Computed values

Task: estimate the rev-vdW-DF2 result for Si₃C₂Ge [P3m1, #156] (P = 4 GPa).
Answer: lattice constant a 3.005 angstrom, cell parameter along the c axis 20.35 angstrom, D_calc 3.776 g cm⁻³, mean nearest-neighbour distance 1.966 angstrom, shortest C nearest-neighbour distance 1.846 angstrom and distance from carbon to the furthest atom in its first coordination sphere 1.907 angstrom